First-principles data

When HgZn3S4 (P3m1) (+2% biaxial strain in the (0001) plane, other dimensions held) is calculated with GLLB-SC, the hole conductivity effective mass (directional harmonic mean) is 0.501 m₀.
We ran GLLB-SC on Cu3AgTiTe4 (I222) and found that its hole conductivity effective mass (directional harmonic mean) is 1.050 m₀.
We ran r²SCAN+rVV10 on SnPt2Se6 (C2/m) (under uniaxial strain of +1% in the [010] direction) and found that its hole conductivity effective mass (directional harmonic mean) is 0.459 m₀.
When In2Ti2O7 (C2/m) is calculated with DFT (PBEsol) (remark: doubtful), the hole conductivity effective mass (directional harmonic mean) is 1.349 m₀.